## tetragonal CdNi6Mn (P4/mmm, no. 123)
PBEsol results
D(E) averaged from about 0.4 eV below to about 0.4 eV above EF: 1.293 states/eV per atom
spin polarization near EF: -8.44 %
maximum local spin moment: 3.007 μ_B

## hexagonal Ta3Ti2Ge3 (P63/mcm, no. 193)
LAK results
remark: doubtful: a reported test of magnetic order or of stability may not show what is said of it
D(E) averaged from about 0.4 eV below to about 0.4 eV above EF: 0.693 states/eV per atom

## tetragonal NiIr4La2Ge3 (P-4m2, no. 115), indium at the iridium position (InIr) (site 1 of 3), 1 out of 12
EV93 results
D(E) averaged from about 0.4 eV below to about 0.4 eV above EF: 0.724 states/eV per atom

## HfZr3Sn2N2 (P3m1)
TPSS results
remark: doubtful
D(E) averaged from about 0.4 eV below to about 0.4 eV above EF: 0.474 states/eV per atom

## orthorhombic In7Ag4Au (Amm2, no. 38)
HSE12s results
D(E) averaged from about 0.4 eV below to about 0.4 eV above EF: 0.331 states/eV per atom

## orthorhombic PdMg2Sr (Cmcm, no. 63), neutral interstitial hydrogen (H_i), 32-atom supercell
HSE06 results
D(E) averaged from about 0.4 eV below to about 0.4 eV above EF: 0.455 states/eV per atom

## orthorhombic FeY4Ge8 (Pmm2, no. 25)
r2SCAN+rVV10 results
D(E) averaged from about 0.4 eV below to about 0.4 eV above EF: 0.412 states/eV per atom
spin polarization near EF: -15.93 %
maximum local spin moment: 2.134 μ_B

## WSn3S5Se3 (Cm), neutral W interstitial, 24-atom cell
r2SCAN+SOC results
D(E) averaged from about 0.4 eV below to about 0.4 eV above EF: 0.302 states/eV per atom

## ScNi8P2 (C2/m)
PBEsol results
D(E) averaged from about 0.4 eV below to about 0.4 eV above EF: 0.833 states/eV per atom
polycrystalline shear modulus in the Voigt-Reuss-Hill approximation: 76.07 GPa
polycrystalline Young's modulus (Hill): 202.9 GPa
Poisson's ratio (Voigt–Reuss–Hill average): 0.334
polycrystalline longitudinal sound velocity: 6.342 km/s
transverse acoustic velocity vT in polycrystalline form: 3.168 km/s

## trigonal Hf4Sb2AsP (P-3m1, no. 164), neutral arsenic-on-antimony antisite (AsSb), 32-atom supercell
v2-sregTM results
remark: doubtful
D(E) averaged from about 0.4 eV below to about 0.4 eV above EF: 0.264 states/eV per atom

## Co2Hf3Si4 (C2/m), neutral Co vacancy, 27-atom cell
r2SCAN results
D(E) averaged from about 0.4 eV below to about 0.4 eV above EF: 0.489 states/eV per atom

## orthorhombic ReTa3Se8 (Imm2, no. 44), arsenic at the selenium position (AsSe) (site 3 of 4), 12.5% As doping
v2-sregTM results
D(E) averaged from about 0.4 eV below to about 0.4 eV above EF: 0.396 states/eV per atom